LAK on r2SCAN geometries predicts that InGaZnO4 (space group R3m) with 4% Al substitution on the Zn sublattice (4.9×10²⁰ cm⁻³) (crystal with Ga and Zn in separate layers, periodic array of neutral dopants, at the undoped r2SCAN lattice, no spin-orbit coupling) (remark: the same calculation in HSE06 missed its lab check) has a calculated shift in bandgap energy from the undoped to the doped crystal (host-like band edges) of 0.013 eV. r2SCAN+rVV10//rev-vdW-DF2 gives Ti(CH2)/C54-TiSi2(111) (Si-terminated) (remark: the same calculation in rev-vdW-DF2 missed its lab check) a reaction energy of formation from solid titanium, gaseous CH4 and gaseous H2 of 0.36 eV. LAK on r2SCAN geometries gives an O atom (bonded to 2 In, 1 Ga and 1 Zn; 2.88 Å from the defect) at an O vacancy (charge 0; the missing O was bonded to 3 In and 1 Ga; nearest metals Ga at 1.8 Å, In at 2.0 Å, In at 2.3 Å, In at 2.6 Å and Ga at 3.6 Å) in a-InGaZnO4 (remark: such values missed their lab check; a learned potential made the glass; it may ionize in a larger cell) a ¹⁷O quadrupolar coupling constant C_Q of 4.15 MHz. LAK ΔSCF on r2SCAN geometries gives a Ga atom (neighbours O at 1.82, 1.82, 1.84 and 1.93 Å; nearest metal Zn at 2.80 Å) in amorphous In-Ga-Zn oxide (In:Ga:Zn = 3:1:2) (defect-free, quenched sample 2) (remark: not checked against measurements; a learned potential made the glass) a Ga 2p core-level shift (CLS) from the mean Ga binding energy in the pristine film of -0.18 eV. DFT (PBEsol) gives Mo3 supported on (2×1)-reconstructed Si0.5Ge0.5(100) with a single H bonded to each atom of every surface dimer (lowest form found, including any reaction with the surface) (remark: the same calculation in r2SCAN+rVV10 missed its lab check; an atom lies within the surface; includes the cost of raising sunken adatoms to the surface; it reacts with the surface, and a lower structure may well be missing) a binding energy per atom relative to isolated adatoms (positive = bound) of 1.49 eV. ωB97M-V/C-PCM//B3LYP-D4 gives aqueous-phase Si–O bond scission in the SiO2 cluster model Si(OH)3-OSiH3 by HF in the presence of acetic acid (3 further explicit waters, etchant at 1 mol/L, its parts already together, an alternative to the lowest path found, associative path) (remark: this method missed its lab check) a maximum Gibbs energy rise from the reactants or any minimum to a later transition state at 25 °C of 54.7 kJ mol⁻¹. transition-state theory on HSE06-D3(BJ)//r2SCAN+rVV10 gives the reaction O-H* + Ru(tmm)(CO)3 → O-Ru(CO)3(tmm·H)* (Ru(tmm)(CO)3 = tricarbonyl(trimethylenemethane)ruthenium) at a full inhibitor layer of acetic acid (bound by AcOH + OH* → C2H3O2* + H2O; 3.4 per nm²), less one molecule per cell, on a-SiO2 with an OH site density of 4.1 sites/nm² (1.45 nm² cell, gas at 10 Pa) (remark: not checked against measurements; one patch of a glass that a learned potential made; the slab has a lower form; with estimated vibrations) an Arrhenius activation energy Ea with the adsorbed state as initial state, T = 250 °C of 1.33 eV, a log10 of the rate constant from the adsorbed state in s⁻¹ at 250 °C of -0.3, a decadic logarithm of the reverse reaction rate constant, k in s⁻¹, at 250 °C of 3.0 and a log10(forward TOF / s⁻¹) at 250 °C, without the back reaction of -8.6. PW6B95-D3(BJ)//ωB97X-D3(BJ) predicts that the reactant complex of the gas-phase oxidative addition Ru(CH3)Cp(CO) + SiH2Cl2 → Ru(SiH2Cl)(CH3)CpCl(CO) (singlet) (remark: not checked against measurements) has an enthalpy relative to the separated reactants at 298 K of -171.0 kJ mol⁻¹.